DFT results

compound & space group & system & method & remark & result \\
\hline
MgZn$_5$O$_6$ & #156 & +2% (0001) biaxial strain & GGA-PBE & - & conduction-band effective mass 0.20 m0 \\
IrPt$_2$ & #71 & +3% (001) biaxial strain & GGA-PBE & doubtful: the average over energy may be far from the value at the Fermi level itself, and can even change the other way & mean density of states in a window of roughly ±0.2 eV centred on E$_F$ 1.767 states/eV per atom \\
PZT 50/50 (Pb$_2$ZrTiO$_6$) & #25 & - & WC & doubtful & conduction-band effective mass 0.97 m0 \\
AgSnAs & #131 & - & PET-OMAD-S (machine-learned potential) & - & enthalpy of formation 0.25 eV per atom \\
HfCoVSi2 & I-4m2 & on the lattice of HfCoNiSi2 & GGA-PBEsol & - & total DOS at the Fermi energy 0.848 states/eV per atom; spin polarization near the Fermi level -1.72 %; largest atomic spin magnetic moment 0.899 μB \\
RhCo7 & C2/m & -1% uniaxial strain along [001] & PET-OMat-S (machine-learned potential) & - & volume per atom 11.3 Å³ per atom \\
anhydrite (CaSO4) & Cmcm & -3% biaxial strain in the (010) plane & PET-MAD-S 1.6 (machine-learned potential) & - & E$_{strain}$ 11.83 meV per atom; mean in-plane stress (negative in compression) -5.299 GPa \\
RuNbO4 & Cmmm & - & GGA-PBE & - & mean density of states in a window of roughly ±0.2 eV centred on E$_F$ 0.652 states/eV per atom; largest atomic spin magnetic moment 0.004 μB \\